Calculated properties

We ran r2SCAN meta-GGA on In2IBr (Pmma) and found that its hole mass in the heaviest direction is 3.08 mₑ, its holes' distance to the next band at their edge is 0.20 eV, its electrons' least distance to the next band, among the states near their edge is 0.68 eV, its holes' least distance to the next band, among the states near their edge is 0.13 eV, its distance from the electrons' edge to the other spin's is 0.00 eV and its distance from the holes' edge to the other spin's is 0.00 eV.
We ran r2SCAN meta-GGA on Sc2(CN2)3 (P63/mcm) (gap: HSE06, wavelength: 589, thickness: 500) and found that its calculated Kane energy of the transition across the least direct gap is 0.00 eV.
When cubic Li$_{3}$NbS$_{4}$ (P-43m, cubic) is calculated with HSE06 hybrid DFT, the calculated least direct gap is 4.07 eV.
We ran r2SCAN meta-GGA on orthorhombic ReAlSi (Cmcm, orthorhombic) and found that its electron effective mass is 0.47 m_e.
When anatase (TiO$_{2}$) is calculated with r2SCAN meta-GGA, the rise in the lattice thermal conductivity in r2SCAN at 300 K with one isotope of each element is 0.3 %.
When TlInSe2 (tetragonal, I4/mcm) is measured, the density is 7.18 g/cm³ (single crystal, 293 K). We ran r2SCAN+rVV10 on orthorhombic TlInSe$_{2}$ (Pmmn, orthorhombic) and found that its density is 7.41 g/cm³ and its cohesive energy is 3.24 eV/atom.
When Hf2Ni2Bi3 (R3m) is calculated with r2SCAN meta-GGA, the formation energy is -0.28 eV/atom.
We ran r2SCAN meta-GGA on monoclinic LaRuSi$_{2}$ (P2$_{1}$/m, monoclinic) and found that its phonon-limited resistivity at 300 K along the best direction in r2SCAN is 36.20 μΩ cm, its ratio of the highest to the lowest resistivity by direction in r2SCAN is 1.89, its phonon-limited resistivity at 77 K by Ziman's formula in r2SCAN is 6.05 μΩ cm, its rise of the phonon-limited resistivity with temperature at 300 K in r2SCAN is 0.377 % per K, its Drude lifetime of the electrons at 300 K in r2SCAN is 9.5 fs and its plasma energy in r2SCAN is 3.46 eV.
We ran r2SCAN+rVV10 on rhombohedral BaCN$_{2}$ (R3c, rhombohedral) and found that its magnetic moment is 0.00 μB/atom.
We ran r2SCAN meta-GGA on Li3CoNi3Al7 (R3m) and found that its density is 4.31 g/cm³, its energy above competing phases is 9 meV/atom, its cohesive energy is 3.95 eV/atom and its states at Fermi level is 0.25 per eV per atom.
As measured, AgI (iodyrite, P63mc) has a size of the birefringence of 0.01 (single crystal, at 589 nm). As measured, AgI (phase not stated) has a refractive index of 2.267 (at 486 nm, interference). We ran r2SCAN, of the electrons alone, at long wavelengths on AgI (P-6m2) and found that its birefringence is 0.210 and its refractive index is 2.473.
When monoclinic Bi$_{2}$ICl (Cm, monoclinic) is calculated with optB86b-vdW, the magnetic moment is 0.00 μB/atom.
When hexagonal MoTcB$_{2}$C (P6$_{3}$mc, hexagonal) is calculated with r2SCAN meta-GGA, the volume is 9.6 Å³/atom.
We ran r2SCAN+rVV10 on trigonal Pb$_{3}$SnSe$_{3}$Br$_{2}$ (P3m1, trigonal) and found that its hole mass in the heaviest direction is 0.96 mₑ, its holes' distance to the next band at their edge is 0.72 eV, its electrons' least distance to the next band, among the states near their edge is 0.65 eV, its holes' least distance to the next band, among the states near their edge is 0.45 eV and its mean hole mass within the layers is 0.25 mₑ.
We ran r2SCAN+rVV10 on KSrP (P-62m) and found that its formation energy is -0.76 eV/atom.
We ran r2SCAN meta-GGA on TiNbS2 (P-6m2) and found that its formation energy is -1.37 eV/atom.